Simulation summary

1. B19 AuTi (Pmma, #51), -1% biaxial strain in the (100) plane: DFT (PBEsol) (remark: without LO-TO splitting) top optical phonon 240 cm-1
2. ordered Cd0.4Zn0.6S0.4Se0.6 (R3m, #160), +2% biaxial strain in the (11-20) plane, other dimensions held: DFT (PBEsol) lowest optical phonon at the zone centre (negative if imaginary) 31.57 cm⁻¹
3. Hf3Pt2SSe9 (P3m1), -0.5% uniaxial strain along [1-100]: r²SCAN+rVV10 calculated band gap 0.47 eV
4. ordered RbBr0.2I0.8 (I4/mmm, #139): DFT (r2SCAN) (remark: without LO-TO splitting) top optical phonon 100 cm-1
5. NbPbO3 (Pm-3m, #221), on the lattice of BaNbO3: MACE-MPA-0 (machine-learned potential) (remark: without LO-TO splitting) top optical phonon 371 cm-1
6. Y6P3TeS2 (C2/m, #12): optPBE-vdW volume 23.6 Å³/atom
7. AgFeSr2O6 (R-3, #148): WC net moment 0.36 μB/atom
8. AlCd2Ca3 (P4/mmm, #123): PET-MAD-S 1.6 (machine-learned potential) energy of formation -0.32 eV/atom